Simulation summary

* defect chalcopyrite CdAl2Te4, Sn(Al) defect (site 2 of 2), 1 in 10: LDA (remark: doubtful: it includes the strain energy of another functional's geometry) substitutional energy 1.45 eV
* MgZnF4 (Cmmm), Al substituting for Zn, under -2% of biaxial strain in the (001) plane ({001} on the underlying tetragonal axes), 1 in 4: PBE substitutional energy -1.36 eV
* baddeleyite-type titanium(IV) oxide, Hf(Ti) defect, 1 in 8: PET-MAD-S 1.6 (machine-learned potential) substitutional energy -1.33 eV
* triclinic Co3NiSi8 (P-1, #2), Al(Si) defect (next to 2 Co and 2 Ni), 1 in 24: PBEsol substitutional energy 0.16 eV
* trigonal ordered Hg0.5Zn0.5O (P3m1, #156), N(O) defect (4-fold site), 1 in 18: WC (remark: doubtful: it includes the strain energy of another functional's geometry) substitutional energy 3.45 eV
* trigonal Al3As2Sb (P3m1, #156), Si(Sb) defect, 1 in 4: RPBE (remark: doubtful: it includes the strain energy of another functional's geometry) substitutional energy 0.84 eV
* Ga2AlP3 (P3m1), Sn substituting for Ga (site 2 of 2), 1 in 8: LAK (remark: doubtful: it includes the strain energy of another functional's geometry) substitutional energy 2.43 eV
* orthorhombic Hf3Zr2Sn (Pmm2, #25), Sc(Zr) defect (site 3 of 3), 1 in 8: SevenNet-l3i5 (machine-learned potential) substitutional energy -0.02 eV
* ZrSnS4 (P2/m), P substituting for S (next to 1 Sn and 2 Zr), 1 in 16: LDA (remark: doubtful: it includes the strain energy of another functional's geometry) substitutional energy 1.61 eV
* GeSi2N4 (R3m), Al substituting for Ge (4-fold site), 1 in 4: PET-OMAD-S (machine-learned potential) substitutional energy -0.92 eV
* GaSb (R3m), Si substituting for Ga, under -1.5% of biaxial strain in the (111) plane, 1 in 16: PBE (remark: doubtful) substitutional energy 1.23 eV
* wurtzite indium mononitride, Ge(N) defect, 1 in 18: SevenNet-0 (machine-learned potential) substitutional energy 2.16 eV
* beta-diantimony tritelluride, Cd(Sb) defect (site 2 of 2), 1 in 12: PET-OMAD-S (machine-learned potential) (remark: doubtful) substitutional energy -0.32 eV
* InGaS3 (R3c), Pb substituting for Ga, 1 in 8: r2SCAN (remark: doubtful) substitutional energy 1.22 eV
* tetragonal Cs2RbTaO8 (I-42m, #121), F(O) defect (7-fold site), 1 in 16: LDA (remark: doubtful) substitutional energy -1.76 eV
* gamma-InSe (R3m), Cl substituting for Se (site 1 of 2), 1 in 14: PET-OMat-S+D3(BJ) (machine-learned potential) substitutional energy -0.40 eV